Simulation summary

* clean strained Si(001)-(2×1), ε_∥ = +1.5%, reaction N (adatom) + Si (top layer) → N (top layer) + Si (adatom) (an adatom's exchange into the top layer), 2.44 nm² surface cell: RPBE//r2SCAN+rVV10 (remark: not checked against measurements; its electronic state is in doubt) activation barrier 1.09 eV, reverse barrier (from an intermediate) 0.73 eV
* pristine amorphous HfO2, reaction Hf(NMe2)4 → Hf(NMe2)3* + NMe2* (dissociative adsorption), 1.19 nm² supercell: rev-vdW-DF2//r2SCAN+rVV10 (remark: r2SCAN+rVV10 missed its lab check on barriers; a higher saddle may lie on the way; one patch of a glass that a learned potential made; the saddle covers only a later part of the step; the saddle may be that of another motion) activation barrier (from the start of the path) 0.87 eV, transition-state energy (relative to the separated reactants) -2.56 eV, reverse barrier 0.08 eV
* adsorbate-free InN(10-10), reaction Sc (adatom) + In (top layer) → Sc (top layer) + In (adatom) (an adatom's exchange into the top layer), 1.61 nm² surface cell: HSE06-D3(BJ)//r2SCAN+rVV10 (remark: not checked against measurements; its electronic state is in doubt) activation barrier 0.21 eV, reverse barrier 2.01 eV
* (2×1) Si(100) with H on every dimer atom, one each, etch step (*Si)2(*SiH)SiH + H2O(g) → (*Si)2SiH(OH) + *SiH2 (H2O breaking the Si-Si dimer bond), 1.18 nm² surface cell: ωB97M-V//r2SCAN+rVV10 (remark: r2SCAN+rVV10 missed its lab check on barriers) activation barrier (from the adsorbed state) 1.46 eV, transition-state energy (relative to the separated reactants) 1.20 eV, reverse barrier 2.05 eV, overall barrier (largest rise from any state to a later one) 1.46 eV